{"formula": "Se1 V1", "sg": "P6_3/mmc, hexagonal", "xc": "r2SCAN + spin-orbit coupling", "anisotropy constant K [MJ/m³]": 0.065, "E_MAE [meV per magnetic atom]": 0.015}
{"formula": "Mn8Co", "sg": "I4/mmm", "xc": "r2SCAN + spin-orbit coupling", "anisotropy constant K [MJ/m³]": 0.096, "E_MAE [meV per magnetic atom]": 0.0084}
{"formula": "Co5 Cr2 V1", "sg": "I4/mmm, tetragonal", "xc": "r2SCAN + spin-orbit coupling", "anisotropy constant K [MJ/m³]": -0.11, "E_MAE [meV per magnetic atom]": -0.0079}
{"formula": "Co1 Ge1 Y2", "sg": "Amm2, orthorhombic", "xc": "r2SCAN + spin-orbit coupling", "anisotropy constant K [MJ/m³]": 0.31, "E_MAE [meV per magnetic atom]": 0.17}
{"formula": "Gd1 O8 Rb1 W2", "sg": "C2/c, monoclinic", "xc": "r2SCAN + spin-orbit coupling", "anisotropy constant K [MJ/m³]": 0.0057, "E_MAE [meV per magnetic atom]": 0.0058}
{"formula": "Br5 Eu2 Rb1", "sg": "I4/mcm, tetragonal", "xc": "r2SCAN + spin-orbit coupling", "anisotropy constant K [MJ/m³]": 0.93, "E_MAE [meV per magnetic atom]": 0.72, "anisotropy field [T]": 3.6, "κ (magnetic hardness)": 1.65, "upper bound on (BH)_max [kJ/m³]": 85}
{"formula": "Ir1 Ni1 Pt1 Rh1", "sg": "P4mm, tetragonal", "xc": "r2SCAN + spin-orbit coupling", "anisotropy constant K [MJ/m³]": -4.28, "E_MAE [meV per magnetic atom]": -1.4}
{"formula": "Fe1 Pt1 Se4", "sg": "C2/m, monoclinic", "xc": "r2SCAN + spin-orbit coupling", "anisotropy constant K [MJ/m³]": 0.77, "E_MAE [meV per magnetic atom]": 0.58}
{"formula": "Fe2 Pd9 Ti1", "sg": "P4/mmm, tetragonal", "xc": "r2SCAN + spin-orbit coupling", "anisotropy constant K [MJ/m³]": -0.074, "E_MAE [meV per magnetic atom]": -0.041}
{"formula": "Mn1 Rb2 Sc2 Se6", "sg": "C2/m, monoclinic", "xc": "r2SCAN + spin-orbit coupling", "anisotropy constant K [MJ/m³]": 0.010, "E_MAE [meV per magnetic atom]": 0.019}
{"formula": "Be12 Mn1", "sg": "I4/mmm, tetragonal", "xc": "r2SCAN + spin-orbit coupling", "anisotropy constant K [MJ/m³]": -0.084, "E_MAE [meV per magnetic atom]": -0.056}
{"formula": "CeFe4Al8", "sg": "I4/mmm", "xc": "r2SCAN + spin-orbit coupling", "anisotropy constant K [MJ/m³]": 0.98, "E_MAE [meV per magnetic atom]": 0.30}
{"formula": "Fe1 Pt6 Y1", "sg": "P4/mmm, tetragonal", "xc": "r2SCAN + spin-orbit coupling", "anisotropy constant K [MJ/m³]": -5.44, "E_MAE [meV per magnetic atom]": -4.3}
{"formula": "Cr1 Ni2 Pt8", "sg": "C2/m, monoclinic", "xc": "r2SCAN + spin-orbit coupling", "anisotropy constant K [MJ/m³]": 2.51, "E_MAE [meV per magnetic atom]": 0.83}
{"formula": "Fe4 Ta5 V1", "sg": "P4/mmm, tetragonal", "xc": "r2SCAN + spin-orbit coupling", "anisotropy constant K [MJ/m³]": -0.59, "E_MAE [meV per magnetic atom]": -0.11}
{"formula": "Co2 Ni5 Rh4", "sg": "C2/m, monoclinic", "xc": "r2SCAN + spin-orbit coupling", "anisotropy constant K [MJ/m³]": 1.73, "E_MAE [meV per magnetic atom]": 0.20, "anisotropy field [T]": 4.2, "κ (magnetic hardness)": 1.43, "upper bound on (BH)_max [kJ/m³]": 212}